First-principles data

With ωB97X-D3(BJ), we obtain for the gas-phase insertion Co(tmeda)Cl2 + SiF2 → Co(SiClF2)(tmeda)Cl (tmeda: tetramethylethylenediamine) a distance between the Co and Cl atoms of the reacting bond in the first reactant of 2.21 angstrom, a Mayer bond order of the reacting Co-Cl bond in the first reactant of 0.85 and an atomic charge of Co in the first reactant from Hirshfeld population analysis of 0.26 e.